Simulation summary

With DFT (r2SCAN), we obtain for MgMnNiGa (F4̄3m) a lead of parallel spins over the best other order of 105 meV per magnetic atom. Calculations on NiMn₂MoO₆ (R3) with r2SCAN+U (remark: the magnetic order is undecided) yield a lead of parallel spins over the best other order of -23 meV per magnetic atom. With DFT (r2SCAN), we obtain for BiFeO₃ (Cm) a lead of parallel spins over the best other order of -208 meV per magnetic atom. Calculations on Fe(OH)Cl2·H2O (P1) with r2SCAN+rVV10 yield a lead of parallel spins over the best other order of -122 meV per magnetic atom. With r2SCAN+U+rVV10, we obtain for SrMn₂O₄ (Ama2) a lead of parallel spins over the best other order of -19 meV per magnetic atom. Calculations on Ni₂CoAlSe₄ (P1) with DFT (r2SCAN) yield a lead of parallel spins over the best other order of -62 meV per magnetic atom. Calculations on PdPtTeO6 (P312) with DFT (r2SCAN) yield a lead of parallel spins over the best other order of -51 meV per magnetic atom. Calculations on NaMnH₃ (Pm3̄m) with DFT (r2SCAN) yield a lead of parallel spins over the best other order of 48 meV per magnetic atom. Calculations on FeScF6 (R-3) with r2SCAN+U yield a lead of parallel spins over the best other order of -2 meV per magnetic atom. With DFT (r2SCAN), we obtain for Li2MnO2 (I212121) a lead of parallel spins over the best other order of -277 meV per magnetic atom. With r2SCAN+rVV10, we obtain for β-TiCl₃ a lead of parallel spins over the best other order of -32 meV per magnetic atom. With DFT (r2SCAN), we obtain for UPtAs (P3̄m1) a lead of parallel spins over the best other order of -15 meV per magnetic atom. Calculations on Mn₄Co₄N (I4/mmm) with DFT (r2SCAN) yield a lead of parallel spins over the best other order of 65.9 meV per magnetic atom. Calculations on GdLu₂ScAl₄ (P4/mmm) with DFT (r2SCAN) yield a lead of parallel spins over the best other order of 2 meV per magnetic atom. With DFT (r2SCAN), we obtain for Nb₂Mn₃Fe (P6₃/mmc) a lead of parallel spins over the best other order of -79 meV per magnetic atom. Calculations on Li₂FeO₃ (C2/c) with r2SCAN+U yield a lead of parallel spins over the best other order of -15 meV per magnetic atom. With DFT-PBE, we obtain for Cs₄CoO₄ (I4̄2m) a lead of parallel spins over the best other order of -6 meV per magnetic atom. With r2SCAN+U, we obtain for U₅O₁₃ (Pbam) a lead of parallel spins over the best other order of -12 meV per magnetic atom. Calculations on Mn₄Rh₅As (P4/m) with DFT (r2SCAN) yield a lead of parallel spins over the best other order of 28 meV per magnetic atom. With r2SCAN+U, we obtain for MnPd₂F₆ (P4₂/mnm) a lead of parallel spins over the best other order of -93 meV per magnetic atom. With r2SCAN+rVV10, we obtain for MnNiSn (F4̄3m) a lead of parallel spins over the best other order of 90 meV per magnetic atom. Calculations on Ag₂Fe₄Se₂S₅ (C2) with DFT (r2SCAN) yield a lead of parallel spins over the best other order of -485 meV per magnetic atom. Calculations on Al₂Cr₂S₅ (P1) with DFT (r2SCAN) yield a lead of parallel spins over the best other order of -57 meV per magnetic atom. Calculations on Co₃NiPtCu (C2) with DFT (r2SCAN) yield a lead of parallel spins over the best other order of 103 meV per magnetic atom.